First-principles data

With DFT-r2SCAN, we obtain for Mg2NiRh (Fm-3m) an average energy of a set of vacancies of 1.09 eV.
With DFT-r2SCAN, we obtain for TiV3Ni12 (P4/mmm) an average energy of a set of vacancies of 1.75 eV.
With DFT-r2SCAN, we obtain for MoRuSi (Pnma) an average energy of a set of vacancies of 1.85 eV.
With r2SCAN+rVV10, we obtain for Zn2Eu3Sb4 (C2/m) an average energy of a set of vacancies of 1.03 eV.
With DFT-r2SCAN, we obtain for Y5Ga4 (Pnma) an average energy of a set of vacancies of 1.60 eV.
With DFT-r2SCAN, we obtain for V4TcRu (Cmmm) an average energy of a set of vacancies of 3.15 eV.
Calculations on Nb2MnFeSi2 (Pmc21) with DFT-r2SCAN yield an average energy of a set of vacancies of 2.43 eV.
Calculations on Ca3Y7Ge6 (P312) with DFT-r2SCAN yield an average energy of a set of vacancies of 1.71 eV.
With DFT-r2SCAN, we obtain for Pd3NiSi4 (P2_1/m) an average energy of a set of vacancies of 0.74 eV.
Calculations on dinickel silicide (P-62m) with DFT-r2SCAN yield an average energy of a set of vacancies of 1.15 eV.
Calculations on Zn6Cu23PtY6 (P3m1) with DFT-PBEsol yield an average energy of a set of vacancies of 1.18 eV.
Calculations on VFe3Co4 (R-3m) with DFT-r2SCAN yield an average energy of a set of vacancies of 2.06 eV.
With DFT-r2SCAN, we obtain for Re4MoTa2Hf (I4/mmm) an average energy of a set of vacancies of 2.59 eV.
With DFT-r2SCAN, we obtain for BeSr2Si (R3m) an average energy of a set of vacancies of 1.67 eV.
Calculations on BiSnZnSb (R3m) with r2SCAN+rVV10 yield an average energy of a set of vacancies of 1.13 eV.
Calculations on SnInAu3 (Pmmn) with DFT-r2SCAN yield an average energy of a set of vacancies of 0.45 eV.
With DFT-r2SCAN, we obtain for Y3Lu2Ge5 (Cmcm) an average energy of a set of vacancies of 1.76 eV.
Calculations on Fe5Ge (P-3m1) with DFT-r2SCAN yield an average energy of a set of vacancies of 0.99 eV.
With DFT-r2SCAN, we obtain for Ni6Sc3Si2 (Im-3m) an average energy of a set of vacancies of 1.94 eV.
Calculations on CoMn3V2Ti2 (R-3m) with DFT-r2SCAN yield an average energy of a set of vacancies of 1.96 eV.
Calculations on Al2Fe6TiZr2Hf (P3m1) with DFT-r2SCAN yield an average energy of a set of vacancies of 2.82 eV.
With DFT-r2SCAN, we obtain for NbZr4Si4 (Pnma) an average energy of a set of vacancies of 2.24 eV.
With DFT-r2SCAN, we obtain for ordered Hf0.5Ti0.5Tc (Fm-3m) an average energy of a set of vacancies of 2.21 eV.
With DFT-r2SCAN, we obtain for NbScGe (P4/nmm) an average energy of a set of vacancies of 2.42 eV.